F-covered AlN(0001) (3 F per 4 topmost Al), surface F atom (bonded to Al; 0.1 Å below the adsorbate-free surface's top heavy atom; F-Al 1.67 Å; one of 2 alike) beside intact adsorbed aniline, adsorbed at an areal density of 1.00/nm² by r2SCAN ΔSCF on r2SCAN+rVV10 geometries (remark: its lab check passed, but had no case like this; the slab has an unscreened polarization field; the slab's own field lowers the top's lines by roughly 0.55 eV against the substrate's; a bond of the surface opens) -> binding energy E_b of the fluorine 1s level with respect to the vacuum level of the surface without adsorbates (calibrated to one measured line) 690.71 eV
fluorinated (-111) surface of monoclinic HfO2 with 18.3 F atoms per nm², surface F atom (bonded to 2 Hf; 1.4 Å below the adsorbate-free surface's top heavy atom) beside intact adsorbed Ta(NMe2)5, adsorbed at an areal density of 0.76/nm² by HSE06 ΔSCF on r2SCAN+rVV10 geometries (remark: its lab check passed, but had no case like this; the surface is metastable, as it has a lower form; a bond of the surface opens) -> binding energy E_b of the fluorine 1s level with respect to the vacuum level of the surface without adsorbates (calibrated to one measured line) 693.17 eV